DFT results

| Compound | Symmetry | System | Method | Remark | Result |
|---|---|---|---|---|---|
| wurtzite AlN | P63mc | Hf on Al's site next to Zn on Al's site, in its lowest form at each charge | HSE | its two charges lie on unlike sites or axes; not checked against measurements | (0/-1) charge transition level above the VBM at -1.5% hydrostatic volume change 5.399 eV; (0/-1) charge transition level above the VBM at +1.5% hydrostatic volume change 5.330 eV; Fermi level above EV at which the stable charge state changes between 0 and -1, with -2% biaxial strain in the (001) plane 5.567 eV; Fermi level above EV at which the stable charge state changes between 0 and -1, with +2% biaxial strain in the (001) plane 5.131 eV; (0/-1) charge transition level above the VBM at -1% strain under uniaxial stress along [100], most favorable defect orientation 5.409 eV; (0/-1) charge transition level above the VBM at +1% strain under uniaxial stress along [100], most favorable defect orientation 5.323 eV |
| polar o-HfO2 with 6.25% of the cations replaced by Ce | - | (001)-oriented film at +1% epitaxial strain, biaxial, one Hf30Ce2O64 special quasirandom structure, uniform switching through the Pbcm phase, oxygen ions passing through the cation planes | r²SCAN+rVV10 | - | mean anion displacement relative to the cations 0.719 Å; path-averaged dynamical charge of the anion -2.08 e |
| Ge single adatom on wurtzite-structure ZnO (10-10), no adsorbates | - | - | r²SCAN+rVV10 | not checked against measurements; a lower site may have been missed; the adatom is metastable, as it's lower once it enters or rearranges the surface | Eb of the adatom relative to the free atom (negative = bound) -2.705 eV |
| SiO2(101) (α-cristobalite, 4.9 single silanols/nm²) | - | reaction O-SiH2(NEt2)* + H2O2 → O-SiH2(OOH)* + HNEt2 (co-reactant's ligand exchange; following O-H* + SiH2(NEt2)2 → O-SiH2(NEt2)* + HNEt2; the grafted Si is bonded to one O of the surface), 1.63 nm² supercell | HSE06-D3(BJ)//r²SCAN+rVV10 with a ωB97M-V cluster correction | not checked against measurements | energy of adsorption of the unreacted species (exothermic taken as negative) -0.63 eV |
| anatase TiO2 | I41/amd | interstitial Be, in the lowest form on its migration path | GGA-PBEsol | not checked against measurements | relaxation volume ΔV_rel of the +2 charge state, Fermi energy at the valence band edge 5.2 Å3; relaxation volume in charge state +2 with the Fermi level at the conduction band minimum 2.8 Å3 |
| CuAu-I ordered In0.5Ga0.5As | - | In_As, ordered alloy, ground-state structure in each charge state | HSE | the spin is unsure; not checked against measurements | relaxation volume ΔV_rel of the +2 charge state, Fermi energy at the valence band edge 22.1 Å3; relaxation volume in charge state +2 with the Fermi level at the conduction band minimum 55.4 Å3; dE_f/dε_∥ ((001) biaxial strain, tension positive, charge state +2, EF = E_VBM) -176 meV/%; formation energy change per unit tensile strain under uniaxial stress along [100] (tetragonal axes), lowest value over orientations, q = +2, EF at the valence band maximum -156 meV/%; maximum strain derivative of the defect formation energy over orientations, uniaxial tension along [100] of the tetragonal cell, charge state +2, Fermi level at the VBM -16 meV/% |
| MoN | Pnma, #62 | Cr diffusing by the vacancy mechanism, on the Mo site, paired with a V_Mo, axes b < c < a | RPBE on r²SCAN geometries | - | transition-state chromium magnetic moment 1.00 Bohr magnetons |
| bare monoclinic ZrO2(-111) | - | Cl atom (in Cl5W; bonded to W, and to Zr of the surface; one of 2 alike) of reacted WCl6 (split into Cl5W (on O and Zr) and Cl (on Zr)), coverage 0.75 per nm² | r²SCAN ΔSCF on r²SCAN+rVV10 geometries | not checked against measurements; other products may be lower; less sure, as electrons probably drifted into a level that the hole pulls down | Cl 2p3/2 binding energy shift relative to Cl bonded to W in gas-phase WCl6 -1.27 eV; screening contribution to the Cl 2p3/2 binding energy shift with respect to Cl bound to W in gaseous WCl6 -0.96 eV |
| adsorbed Ta monomer on Mo(110) stretched biaxially by 3% | - | - | r²SCAN+rVV10 | - | nearest-neighbor Mo distance at the saddle point of the minimum-barrier hop 2.41 Å; hTS of the easiest hop (zero at the clean surface's outermost atom) 1.87 Å; atoms-in-molecules (AIM) charge at the saddle point of the minimum-barrier hop 0.24 e; abs(ms) of the adatom from Hirshfeld partitioning, saddle point of the lowest-barrier hop 0.00 Bohr magnetons |
| Ti segregant at the coincidence interface between Mo(110) and β-Si3N4(0001) | - | interfacial solute density of one atom per 1.05 nm², 15:2 surface cells in coincidence at 19.5°, Si3N4 side strained by 3.6% and 1.5% | RPBE | the same calculation in r2SCAN missed its lab check; an idealized interface, with no sites tried inside the Si3N4; the fracture surfaces are metastable; the parted face has a broken bond, near which the guest sits; includes a transfer of charge that parted faces wouldn't have | change in Griffith work of interfacial separation per solute atom (Rice-Wang, negative if embrittling), solute on the Si3N4 fracture surface -1.54 eV |
| amorphous In2O3 | - | one H2O molecule, at one cell's lowest site, centred 1 Å from the nearest atom of the undisturbed glass, closest contact H to O 1.32 Å, at rest | r²SCAN+rVV10 | a learned potential made the glass; bonds of the glass change; for the intact gas, which may also react with the glass | guest harm. vib. freq. (highest, glass fixed) 2860 cm-1; 2nd highest harmonic eigenfrequency of the guest with the glass immobilised 2010 cm-1; guest harm. vib. freq. (3rd highest, glass fixed) 1610 cm-1; 4th highest harmonic vibrational wavenumber of the guest in the rigid glass 1160 cm-1; 5th highest harmonic vibrational wavenumber of the guest in the rigid glass 1100 cm-1; 6th highest harmonic vibrational wavenumber of the guest in the rigid glass 880 cm-1 |
| Ga_Hf defect near the interface between amorphous HfO2 and the amorphous InGaZnO4 beneath it | - | 1.7 Å from interface 2 in a-HfO2, coordinated by 6 O | TASK | one site in one model; involves a charge at which the stack's own anions bond to each other; the same calculation in HSE06 missed its lab check | E(+1/-1) − EV, with EV of amorphous InGaZnO4 0.88 eV |
| hydroxylated α-Al2O3(0001), with 15.3 bridging OH per nm² | - | surface O atom (bonded to H and 2 Al, and to Al of the adsorbate; level with the adsorbate-free surface's top heavy atom; one of 2 alike) beside the adsorbed product of the step O-H* + AlMe2(OiPr) → O-AlMe(OiPr)* + CH4, coverage 0.73 per nm² | r²SCAN ΔSCF on r²SCAN+rVV10 geometries | its lab check passed, but had no case like this; the product may have lower forms | EB(O 1s) (adsorbate-free surface E_vac = 0, calibrated to one experimental line) 536.38 eV; O 1s chemical shift referenced to the substrate's own O 1s line 2.14 eV; O 1s core-level shift excluding final-state screening, relative to the same line of the substrate 1.49 eV; core-hole screening contribution to the O 1s BE shift relative to the substrate signal 0.65 eV |
| cubic BN | - | Mg_B-H_i associate, charge +1, spin 1/2, about Cs symmetry, nucleus: N with 4 B at 1.55 to 1.57 Å, 2.36 Å from the atom with the most spin | DD-PBE0 on HSE06 geometries | probably depends on the cell's size | ¹⁴N Fermi contact hyperfine constant 3.64 MHz; dipolar hyperfine coupling T of ¹⁴N (A∥ = A_iso + 2T) 3.79 MHz; CQ(¹⁴N) 0.51 MHz; integrated spin magnetization in the atom's Voronoi volume 0.059 electrons |
| *AlHF2 → *AlHF + *F over Ir(111) | - | - | RPBE//rev-vdW-DF2 | no saddle was found on the path | energy of the highest point on the proposed path relative to the gas-phase reactant -0.84 eV |
| the reaction CH3* → CH2* + H* on Si-terminated NbSi2(10-12) precovered with 7.8 CH3 per nm² | - | 1.53 nm² cell | RPBE//rev-vdW-DF2 | the surface itself rearranges; an adsorbed state may be short-lived; the layer rearranges into a higher form than its reference, and a lower one may exist; may include a further rebuilding of the surface | reverse activation energy relative to the separately adsorbed products 0.83 eV |